When the etch step (*O)3Si(OH) + HF(g) + H2O(g) → (*O)3SiF + H2O(g) + H2O(g) (HF replacing OH, with H2O as the proton's relay) on amorphous SiO2 surface with an OH density of 4.1 nm⁻² (1.45 nm² cell, Si site starting with 1.60, 1.63, 1.64 and 1.64 Å bonds to O) is calculated with ωB97M-V//r2SCAN+rVV10 (remark: r2SCAN+rVV10 missed its lab check on barriers; one patch of a glass that a learned potential made; one site of one small amorphous model; the surface is metastable, as it has a lower form), the activation barrier relative to the adsorbed state is 0.76 eV, the transition-state energy relative to the separated reactants is -0.47 eV, the reverse activation energy from the adsorbed products is 0.75 eV and the overall energy barrier, desorption included (largest energy rise from any state to any later state) is 0.90 eV.

We ran ωB97M-V//r2SCAN+rVV10 on the reaction SiCl2(g) + H* → SiHCl2* (insertion in a surface bond) at a surface Si atom at a step's edge on stepped Si(001)-2x1:H surface, SB steps, no rebonding at the edge (surface supercell of 4.73 nm²) (remark: not checked against measurements) and found that its activation barrier relative to the adsorbed state is 0.78 eV, its transition-state energy relative to the separated reactants is 0.37 eV, its reverse barrier is 1.91 eV and its overall barrier height, largest energy difference between any state and a later, higher one is 0.78 eV.

We ran r2SCAN+rVV10 on the reaction N-SiH2(NHtBu)* + NH3 → N-SiH2(NH2)* + tBuNH2 (co-reactant's ligand exchange; following N-H* + SiH2(NHtBu)2 → N-SiH2(NHtBu)* + tBuNH2; the grafted Si is bonded to one NH of the surface) on β-Si3N4(0001) surface with 6.0 NH2/nm² and 6.0 NH/nm² (surface supercell of 1.50 nm²) (remark: this method missed its lab check on barriers) and found that its activation barrier relative to the adsorbed state is 1.40 eV, its transition-state energy relative to the separated reactants is 1.02 eV, its reverse activation energy from the adsorbed products is 1.49 eV and its overall activation energy, largest rise from any state to a later one, with desorption included is 1.40 eV.

We ran RPBE//r2SCAN+rVV10 on the reaction SiH3CH3(g) → SiH2CH3* + H* (dissociative adsorption) at the two atoms of one dimer (bare Si and bare Si) on clean Si(001)-(2×1) with one Ga atom in the nearest equivalent top-layer site not bonded to the reaction site (surface supercell of 2.36 nm²) (remark: r2SCAN+rVV10 missed its lab check on barriers) and found that its activation barrier relative to the adsorbed state is 0.33 eV, its transition-state energy relative to the separated reactants is 0.32 eV and its reverse barrier is 1.96 eV.

When the reaction Mo(PhEt)2 → Mo(PhEt)* + PhEt (Mo(PhEt)2 = bis(ethylbenzene)molybdenum) on hydroxylated m-ZrO2(-111) slab carrying 4.5 bridging OH per nm² (supercell area of 1.33 nm²) is calculated with r2SCAN+rVV10 (remark: this method missed its lab check on barriers; a higher saddle may lie on the way; a lower path may exist), the activation energy from the adsorbed state is 1.78 eV and the transition-state energy relative to the separated reactants is 0.59 eV.

When the reaction Ru(CO)3(tmm·H)* + H2 → Ru(CO)2(tmm·H)(H2)* + CO on amorphous TiO2 surface with 4.1 OH groups per nm² after Ru(tmm)(CO)3 reacts with O-H* to form O-Ru(CO)3(tmm·H)* (supercell area of 1.46 nm²) is calculated with ωB97M-V//r2SCAN+rVV10 (remark: not checked against measurements; a lower path may exist; one patch of a glass that a learned potential made), the activation energy from the adsorbed state is 1.53 eV and the transition-state energy relative to the separated reactants is 1.41 eV.

We ran r2SCAN+rVV10 on the reaction Si-C + HF → Si-F + H-C of one molecule with one Si-C bond in a-SiCN:H with 39 at.% H (modeled as Si36N22C28H54) (bond with min. ETS among those tested) (remark: barely checked against measurements; the glass is a bond-switching model; probably about 0.2 eV too low, to judge by coupled cluster on molecules) and found that its activation energy relative to the molecule's lowest-energy state next to the bond is 0.56 eV.

When the reaction O-H* + Ta(NMe2)5 → O-Ta(NMe2)4* + HNMe2 (Ta(NMe2)5 = pentakis(dimethylamido)tantalum) on amorphous Al2O3 surface with an OH density of 7.2 nm⁻² (supercell area of 1.11 nm²) is calculated with rev-vdW-DF2//r2SCAN+rVV10 (remark: r2SCAN+rVV10 missed its lab check on barriers; crowded by its periodic images; includes a rearrangement of the surface; one patch of a glass that a learned potential made; other bonds change too; the slab has a lower form), the activation energy from the adsorbed state is 0.29 eV.

We ran r2SCAN+rVV10 on the reaction SiH2* → SiH* + H* (decomposition of an adsorbed fragment; the group's H moves to a surface Si atom that is bonded to its site) bridging neighbouring atoms of two dimers in one row (Ge and Ge) on otherwise clean Si(001)-2×1 (2.36 nm² cell) (remark: this method missed its lab check on barriers; a state with two lone dangling bonds may have a lower, spin-polarized form) and found that its energy barrier is 1.02 eV and its reverse barrier is 0.92 eV.